DFT results

formula; symmetry; case; method; result
Nb2SiO5; Fdd2; -; r²SCAN; net moment 0.0 μB per atom
B2S3; Cm; -; r²SCAN; "shear modulus 9 GPa; Young's modulus 21 GPa"
Sc2(CN2)3; R-3c; -; r²SCAN; energy of formation -0.9 eV per atom
Fe₆CoPt; Pm3̄, No. 200; -; r²SCAN; "shear modulus 93 GPa; Young's modulus 240 GPa"
Ni₅Pt₆; P1, No. 1; -; r²SCAN; net moment 0.6 μB per atom
Ta₁₅MnC₁₆; Im3̄m, No. 229; u: 5.8, double counting: fixed, bands: pbesol, kelvin: 600; PBEsol+DMFT at 600 K with U = 5.8 eV and a fixed double counting; magnetic ions' share of the states at the poorer edge of the gap by DMFT, taken as 0 if there is no gap or a wide band sets it 0.00 %
Nb₂CS; Pmmn, No. 59; nonmagnetic calculation; r²SCAN; "density 6.71 g/cm³; cohesive energy 6.71 eV/atom; states at Fermi level 0.354 per eV per atom"
GdZn₃O₄; P2₁/m, No. 11; -; r²SCAN; energy of formation -2.1 eV per atom